compound; case; method; remark; result
gallium-doped tetragonal ZrO₂ (space group P42/nmc) with Ga on 6.25% of its cation sites and compensating vacancies on 1.56% of its O sites; lattice-matched to the polar phase's (111) plane under +2% biaxial strain, own minimum-energy orientation, cation disorder from a single Zr₃₀Ga₂O₆₃ SQS; r2SCAN+rVV10; the tetragonal cell is distorted, and is tetragonal only on average; "mean Born effective charge of Ga 3.30 e; mean Born effective charge of Zr 5.35 e; mean Born effective charge of O -2.65 e"
wurtzite GaN with 6.25% B on the cation sublattice; zero pressure, one Ga₄₅B₃N₄₈ SQS; r2SCAN+rVV10; -; "mean Born effective charge of Ga (perpendicular to c) 2.62 e; mean Born effective charge of Ga (along c) 2.76 e; mean Born effective charge of B (perpendicular to c) 2.39 e; mean Born effective charge of B (along c) 2.42 e; mean Born effective charge of N (perpendicular to c) -2.61 e; mean Born effective charge of N (along c) -2.74 e"
wurtzite GaN co-doped with Sr (16.7% of cation sites) and Ge (16.7% of cation sites); zero pressure, one Ga₃₂Sr₈Ge₈N₄₈ SQS; r2SCAN+rVV10; -; "mean Born effective charge of Ga (perpendicular to c) 2.72 e; mean Born effective charge of Ga (along c) 2.79 e; mean Born effective charge of Sr (perpendicular to c) 2.32 e; mean Born effective charge of Sr (along c) 2.37 e; mean Born effective charge of Ge (perpendicular to c) 3.14 e; mean Born effective charge of Ge (along c) 3.21 e"
gallium-doped tetragonal Hf₀.₅Zr₀.₅O₂ (space group P42/nmc) with Ga on 6.25% of its cation sites and compensating vacancies on 1.56% of its O sites; lattice-matched to the polar phase's (001) plane under -3% biaxial strain, own minimum-energy orientation, cation disorder from a single Hf₁₅Zr₁₅Ga₂O₆₃ SQS; r2SCAN+rVV10; -; "mean Born effective charge of Ga 3.30 e; mean Born effective charge of Hf 5.24 e; mean Born effective charge of Zr 5.37 e; mean Born effective charge of O -2.63 e"
wurtzite GaN with Sc on 41.7% of the cation sites; (0001) film at +3% biaxial strain, one quasi-random Ga28Sc20N48 cell; r2SCAN+rVV10; -; "mean Born effective charge of Ga (perpendicular to c) 2.78 e; mean Born effective charge of Ga (along c) 2.90 e; mean Born effective charge of Sc (perpendicular to c) 3.03 e; mean Born effective charge of Sc (along c) 3.45 e; mean Born effective charge of N (perpendicular to c) -2.89 e; mean Born effective charge of N (along c) -3.13 e"
wurtzite GaN with Mg on 8.33% of the cation sites and Hf on 8.33% of the cation sites; (0001) film at +2% biaxial strain, one quasi-random Ga40Mg4Hf4N48 cell; r2SCAN+rVV10; -; "mean Born effective charge of Ga (perpendicular to c) 2.69 e; mean Born effective charge of Ga (along c) 2.80 e; mean Born effective charge of Mg (perpendicular to c) 1.88 e; mean Born effective charge of Mg (along c) 2.11 e; mean Born effective charge of Hf (perpendicular to c) 3.47 e; mean Born effective charge of Hf (along c) 4.19 e"
gallium and niobium co-doped ZrO₂, monoclinic P21/c polymorph, 12.5% and 12.5% of cation sites respectively; zero pressure, one Zr₂₄Ga₄Nb₄O₆₄ SQS; r2SCAN+rVV10; -; "mean Born effective charge of Ga 3.65 e; mean Born effective charge of Zr 5.33 e; mean Born effective charge of Nb 6.20 e; mean Born effective charge of O -2.61 e"
wurtzite GaN with In on 8.33% of the cation sites; (0001) film at +1% biaxial strain, one quasi-random Ga44In4N48 cell; r2SCAN+rVV10; -; "mean Born effective charge of Ga (perpendicular to c) 2.66 e; mean Born effective charge of Ga (along c) 2.78 e; mean Born effective charge of In (perpendicular to c) 2.76 e; mean Born effective charge of In (along c) 2.93 e; mean Born effective charge of N (perpendicular to c) -2.67 e; mean Born effective charge of N (along c) -2.80 e"
wurtzite GaN co-doped with Ca (16.7% of cation sites) and Hf (16.7% of cation sites); (0001) film, in-plane biaxial strain -2%, a single quasi-random Ga₃₂Ca₈Hf₈N₄₈ configuration; r2SCAN+rVV10; -; "mean Born effective charge of Ga (perpendicular to c) 2.69 e; mean Born effective charge of Ga (along c) 2.80 e; mean Born effective charge of Ca (perpendicular to c) 2.23 e; mean Born effective charge of Ca (along c) 2.27 e; mean Born effective charge of Hf (perpendicular to c) 3.53 e; mean Born effective charge of Hf (along c) 3.74 e"
wurtzite GaN co-doped with Be (8.33% of cation sites) and Si (8.33% of cation sites); zero pressure, one Ga₄₀Be₄Si₄N₄₈ SQS; r2SCAN+rVV10; -; "mean Born effective charge of Ga (perpendicular to c) 2.63 e; mean Born effective charge of Ga (along c) 2.76 e; mean Born effective charge of Be (perpendicular to c) 1.84 e; mean Born effective charge of Be (along c) 1.96 e; mean Born effective charge of Si (perpendicular to c) 3.18 e; mean Born effective charge of Si (along c) 3.22 e"
wurtzite GaN with 16.7% La on the cation sublattice; (0001) film, in-plane biaxial strain -1%, a single quasi-random Ga₄₀La₈N₄₈ configuration; r2SCAN+rVV10; -; "mean Born effective charge of Ga (perpendicular to c) 2.68 e; mean Born effective charge of Ga (along c) 2.79 e; mean Born effective charge of La (perpendicular to c) 3.90 e; mean Born effective charge of La (along c) 4.10 e; mean Born effective charge of N (perpendicular to c) -2.88 e; mean Born effective charge of N (along c) -3.01 e"
wurtzite GaN co-doped with Mg (25% of cation sites) and Ta (12.5% of cation sites); zero pressure, one Ga₃₀Mg₁₂Ta₆N₄₈ SQS; r2SCAN+rVV10; -; "mean Born effective charge of Ga (perpendicular to c) 2.73 e; mean Born effective charge of Ga (along c) 2.78 e; mean Born effective charge of Ta (perpendicular to c) 3.74 e; mean Born effective charge of Ta (along c) 4.25 e; mean Born effective charge of Mg (perpendicular to c) 1.85 e; mean Born effective charge of Mg (along c) 2.08 e"
wurtzite GaN with 8.33% B on the cation sublattice; (0001) film, in-plane biaxial strain +3%, a single quasi-random Ga₄₄B₄N₄₈ configuration; r2SCAN+rVV10; -; "mean Born effective charge of Ga (perpendicular to c) 2.67 e; mean Born effective charge of Ga (along c) 2.79 e; mean Born effective charge of B (perpendicular to c) 2.44 e; mean Born effective charge of B (along c) 2.36 e; mean Born effective charge of N (perpendicular to c) -2.65 e; mean Born effective charge of N (along c) -2.75 e"
wurtzite GaN with Sc on 50% of the cation sites; (0001) film at -2% biaxial strain, one quasi-random Ga24Sc24N48 cell; r2SCAN+rVV10; -; "mean Born effective charge of Ga (perpendicular to c) 2.74 e; mean Born effective charge of Ga (along c) 2.84 e; mean Born effective charge of Sc (perpendicular to c) 3.07 e; mean Born effective charge of Sc (along c) 3.24 e; mean Born effective charge of N (perpendicular to c) -2.90 e; mean Born effective charge of N (along c) -3.04 e"
wurtzite GaN with 33.3% Gd on the cation sublattice; (0001) film, in-plane biaxial strain +2%, a single quasi-random Ga₃₂Gd₁₆N₄₈ configuration; r2SCAN+rVV10; -; "mean Born effective charge of Ga (perpendicular to c) 2.76 e; mean Born effective charge of Ga (along c) 2.80 e; mean Born effective charge of Gd (perpendicular to c) 3.17 e; mean Born effective charge of Gd (along c) 3.55 e; mean Born effective charge of N (perpendicular to c) -2.90 e; mean Born effective charge of N (along c) -3.05 e"
wurtzite GaN with 16.7% Y on the cation sublattice; (0001) film, in-plane biaxial strain +1%, a single quasi-random Ga₄₀Y₈N₄₈ configuration; r2SCAN+rVV10; -; "mean Born effective charge of Ga (perpendicular to c) 2.69 e; mean Born effective charge of Ga (along c) 2.77 e; mean Born effective charge of Y (perpendicular to c) 3.19 e; mean Born effective charge of Y (along c) 3.53 e; mean Born effective charge of N (perpendicular to c) -2.77 e; mean Born effective charge of N (along c) -2.90 e"
wurtzite GaN co-doped with Ca (16.7% of cation sites) and Ti (16.7% of cation sites); zero pressure, one Ga₃₂Ca₈Ti₈N₄₈ SQS; r2SCAN+rVV10; -; "mean Born effective charge of Ga (perpendicular to c) 2.76 e; mean Born effective charge of Ga (along c) 2.84 e; mean Born effective charge of Ca (perpendicular to c) 2.23 e; mean Born effective charge of Ca (along c) 2.35 e; mean Born effective charge of Ti (perpendicular to c) 3.47 e; mean Born effective charge of Ti (along c) 3.71 e"
wurtzite GaN co-doped with Zn (16.7% of cation sites) and Si (16.7% of cation sites); (0001) film, in-plane biaxial strain -2%, a single quasi-random Ga₃₂Zn₈Si₈N₄₈ configuration; r2SCAN+rVV10; -; "mean Born effective charge of Ga (perpendicular to c) 2.64 e; mean Born effective charge of Ga (along c) 2.79 e; mean Born effective charge of Zn (perpendicular to c) 1.82 e; mean Born effective charge of Zn (along c) 1.99 e; mean Born effective charge of Si (perpendicular to c) 3.17 e; mean Born effective charge of Si (along c) 3.30 e"
wurtzite GaN with 16.7% Gd on the cation sublattice; (0001) film, in-plane biaxial strain -3%, a single quasi-random Ga₄₀Gd₈N₄₈ configuration; r2SCAN+rVV10; -; "mean Born effective charge of Ga (perpendicular to c) 2.64 e; mean Born effective charge of Ga (along c) 2.79 e; mean Born effective charge of Gd (perpendicular to c) 3.29 e; mean Born effective charge of Gd (along c) 3.44 e; mean Born effective charge of N (perpendicular to c) -2.75 e; mean Born effective charge of N (along c) -2.90 e"
polar orthorhombic (Pca21) ZrO2 with Ga on 3.12% of the cation sites and Ta on 3.12% of the cation sites; stress-free, one quasi-random Zr30GaTaO64 cell; r2SCAN+rVV10; -; "mean Born effective charge of Ga 3.69 e; mean Born effective charge of Zr 5.37 e; mean Born effective charge of Ta 6.33 e; mean Born effective charge of O -2.67 e"
wurtzite GaN with La on 8.33% of the cation sites; stress-free, one quasi-random Ga44La4N48 cell; r2SCAN+rVV10; -; "mean Born effective charge of Ga (perpendicular to c) 2.67 e; mean Born effective charge of Ga (along c) 2.79 e; mean Born effective charge of La (perpendicular to c) 3.90 e; mean Born effective charge of La (along c) 4.03 e; mean Born effective charge of N (perpendicular to c) -2.77 e; mean Born effective charge of N (along c) -2.89 e"
wurtzite GaN co-doped with Sr (4.17% of cation sites) and Sn (4.17% of cation sites); zero pressure, one Ga₄₄Sr₂Sn₂N₄₈ SQS; r2SCAN+rVV10; -; "mean Born effective charge of Ga (perpendicular to c) 2.65 e; mean Born effective charge of Ga (along c) 2.79 e; mean Born effective charge of Sr (perpendicular to c) 2.29 e; mean Born effective charge of Sr (along c) 2.39 e; mean Born effective charge of Sn (perpendicular to c) 3.27 e; mean Born effective charge of Sn (along c) 3.50 e"
wurtzite GaN with Ca on 12.5% of the cation sites and compensating vacancies on 4.17% of the N sites; stress-free, one quasi-random Ga42Ca6N46 cell; r2SCAN+rVV10; the gap is narrow, which makes responses unsure; "mean Born effective charge of Ga (perpendicular to c) 2.62 e; mean Born effective charge of Ga (along c) 2.76 e; mean Born effective charge of Ca (perpendicular to c) 2.29 e; mean Born effective charge of Ca (along c) 2.48 e; mean Born effective charge of N (perpendicular to c) -2.69 e; mean Born effective charge of N (along c) -2.85 e"
wurtzite GaN with 33.3% Sc on the cation sublattice; zero pressure, one Ga₃₂Sc₁₆N₄₈ SQS; r2SCAN+rVV10; -; "mean Born effective charge of Ga (perpendicular to c) 2.71 e; mean Born effective charge of Ga (along c) 2.81 e; mean Born effective charge of Sc (perpendicular to c) 3.03 e; mean Born effective charge of Sc (along c) 3.29 e; mean Born effective charge of N (perpendicular to c) -2.82 e; mean Born effective charge of N (along c) -2.97 e"